First-principles data

gaseous IrH(PF3)4, name: hydridotetrakis(trifluorophosphine)iridium | ωB97M-V without VV10//ωB97X-D3(BJ) | μ 0.46 D